Computed values

## Ca2MgPoO6 (P21/c)
r2SCAN results
r²SCAN bandgap excluding SOC: 2.28 eV

## Na5AgCl6 (C2/m)
r2SCAN results
r²SCAN bandgap excluding SOC: 3.93 eV

## zinc tantalate (ZnTa2O6) (C2/m)
r2SCAN results
r²SCAN bandgap excluding SOC: 4.44 eV
lab value: ZnTa2O6 (Pbcn): band gap = 4.36 eV

## rhombohedral barium bismuth oxide (R-3)
r2SCAN results
r²SCAN bandgap excluding SOC: 0.36 eV

## Pb3Bi2Te2Se4 (R-3m)
r2SCAN results
r²SCAN bandgap excluding SOC: 0.61 eV

## Ba3Sc2Bi4 (C2/m)
r2SCAN results
r²SCAN bandgap excluding SOC: 0.54 eV

## Bi3AsTe3 (P21/m)
r2SCAN results
r²SCAN bandgap excluding SOC: 0.28 eV

## Ca4BiO(PO4)3 (P21/m)
r2SCAN results
r²SCAN bandgap excluding SOC: 4.52 eV